Simulation summary

La4Zn2Ga [R-3m]
functional: HSE06 hybrid DFT
elastic stiffness coefficient c33: 77.94 GPa
elastic stiffness coefficient c44: 11.36 GPa
ν_VRH: 0.336
longitudinal acoustic velocity (polycrystalline average): 3.048 km s⁻¹
S-wave velocity of the polycrystalline material: 1.517 km s⁻¹
Debye temperature derived from elastic moduli: 164.0 K

Rh5Ag [Cmmm]
functional: SevenNet-0 (machine-learned potential)
bulk modulus B0: 234 GPa

Ti5Fe4Au [P4/mmm]
functional: HSE06 hybrid DFT
atomic volume: 13.5 A^3/atom

Ti6Si2BC [C2/m]
functional: DFT-LDA
density of states within about 0.2 eV of the Fermi energy: 0.694 states/eV per atom

La2GeBr2 [P-3m1], at the lattice parameters of La2SiBr2
functional: PET-OMAD-S+D3(BJ) (machine-learned potential)
elastic stiffness coefficient c11: 52.03 GPa
elastic stiffness coefficient c12: 29.72 GPa
elastic stiffness coefficient c13: 30.35 GPa
elastic stiffness coefficient c33: 22.83 GPa
elastic stiffness coefficient c44: 22.16 GPa

Ca2BiSbO6 [R-3]
functional: WC
remark: doubtful
reciprocal of the direction-averaged inverse hole effective mass: 1.745 m₀

Ta4Co7Ag [R-3m], -3% uniaxial deformation along [1-100]
functional: PBEsol+DMFT
largest long-lived d-shell local moment in the paramagnetic state: 0.372 μB
maximum instantaneous local moment of a d shell: 1.512 μB
m*/m_band: 1.431

Au7AgCuSn3 [Imm2]
functional: r2SCAN meta-GGA
a-axis lattice constant: 4.203 Å
b lattice parameter: 4.236 Å
lattice parameter c: 24.90 Å
D_calc: 14.28 g/cm3
mean nearest-neighbour distance: 2.918 Å